{"compound": "amorphous InGaZnO4", "system": "Ga atom (bonded to 4 O; 3.54 Å from the defect) at an O vacancy holding one H (charge +1; as H on metal; the missing O was bonded to 1 In, 2 Ga and 1 Zn; nearest metals Zn at 2.0 Å, Ga at 2.2 Å, In at 2.3 Å, Zn at 3.3 Å and Ga at 3.4 Å)", "method": "HSE06 on r2SCAN geometries", "remark": "such values missed their lab check; a learned potential made the glass; includes a lasting rearrangement of the glass", "quadrupole coupling C_Q of ⁷¹Ga [MHz]": -16.8}
{"compound": "non-crystalline Ga2O3", "system": "Ga atom (bonded to 5 O; 3.44 Å from the defect) at interstitial H (charge -1; as H on metal; nearest metals Ga at 1.5 Å, Ga at 1.9 Å, Ga at 2.9 Å, Ga at 3.2 Å and Ga at 3.3 Å)", "method": "HSE06 on r2SCAN geometries", "remark": "such values missed their lab check; a learned potential made the glass; usually not the lowest form at this charge", "quadrupole coupling C_Q of ⁷¹Ga [MHz]": 11.0}
{"compound": "amorphous In-Ga-Zn oxide (In:Ga:Zn = 1:3:2)", "system": "Ga atom (with a share of the trapped electrons; neighbours O at 1.84, 1.96 and 2.03 Å; nearest metal Zn at 2.53 Å; 1.61 Å from the defect) at an O vacancy (charge 0; the missing O was bonded to 1 In, 1 Ga and 1 Zn; nearest metals Zn at 1.5 Å, Ga at 1.6 Å, In at 2.5 Å, Ga at 3.1 Å and Ga at 3.1 Å)", "method": "r²SCAN", "remark": "such values missed their lab check; a learned potential made the glass", "quadrupole coupling C_Q of ⁷¹Ga [MHz]": -25.1, "field-gradient asymmetry η": 0.85}
{"compound": "amorphous ternary oxide containing gallium and zinc in a mole ratio of 1 to 1", "system": "Ga atom (bonded to 5 O at 1.91 to 2.01 Å), defect-free, melt-quenched sample 2", "method": "r2SCAN with semicore states", "remark": "such values missed their lab check; a learned potential made the glass", "quadrupole coupling C_Q of ⁷¹Ga [MHz]": -22.4}
{"compound": "amorphous ternary oxide containing indium and gallium in a mole ratio of 1 to 1", "system": "Ga atom (bonded to 4 O; 3.52 Å from the defect) at an O vacancy holding one H (charge -1; as H on metal; the missing O was bonded to 3 In; nearest metals In at 1.6 Å, In at 2.1 Å, Ga at 3.1 Å, In at 3.5 Å and In at 3.6 Å)", "method": "LAK on r2SCAN geometries", "remark": "such values missed their lab check; a learned potential made the glass; it may ionize in a larger cell; metals trap two of the electrons, and in HSE06 such forms are almost never as stable as charge +1", "quadrupole coupling C_Q of ⁷¹Ga [MHz]": 13.6}
{"compound": "amorphous Ga-Zn oxide (Ga:Zn = 5:1)", "system": "Ga atom (neighbours O at 1.76, 1.84 and 1.86 Å; H at 1.62 Å; nearest metal Ga at 2.95 Å; 1.62 Å from the defect) at an O vacancy holding one H (charge +1; as H on metal; the missing O was bonded to 3 Ga; nearest metals Ga at 1.7 Å, Ga at 1.8 Å, Ga at 2.2 Å, Ga at 3.5 Å and Ga at 3.5 Å)", "method": "HSE06 on r2SCAN geometries", "remark": "such values missed their lab check; a learned potential made the glass", "quadrupole coupling C_Q of ⁷¹Ga [MHz]": -27.5, "field-gradient asymmetry η": 0.35}
{"compound": "non-crystalline In–Ga–Zn oxide with [In]:[Ga]:[Zn] = 2:2:1", "system": "Ga atom (bonded to 4 O; 3.79 Å from the defect) at interstitial H (charge +1; as a hydroxyl; nearest metals Zn at 2.4 Å, Zn at 2.4 Å, In at 2.7 Å, In at 3.4 Å and Ga at 3.5 Å)", "method": "LAK on r2SCAN geometries", "remark": "such values missed their lab check; a learned potential made the glass", "quadrupole coupling C_Q of ⁷¹Ga [MHz]": -19.6}